First-principles data

| crystal | space group | case | functional | remark | result |
|---|---|---|---|---|---|
| GeSi4C | P3m1 | neutral C interstitial, 24-atom cell, from the pure elements | MACE-MPA-0 (machine-learned potential) | - | formation energy 1.5 eV |
| B3N2P(11-20) surface | P3m1, #156 | 6.9 Å film | DFT-PBEsol | - | ionization potential (IP) 4.9 eV |
| NiAs-type chromium monoantimonide(11-20) surface | - | 4.0 Å film | DFT-PBEsol | doubtful: it includes the strain energy of another functional's geometry | specific surface energy 1.0 J m-2 |
| MgSnBr6 | - | sheet | DFT (LDA) | - | ionization potential (IP) 7.5 eV |